First-principles data

HSE06 run on Ca4ZnO5 [C2/m, #12] finished: ΔHf = -2.64 eV per atom
HSE06 run on SrZn2O3 [Immm], carriers: electrons finished: minimum direct CB1–CB2 splitting near the CBM (HSE06, up to 5 eV) = 2.97 eV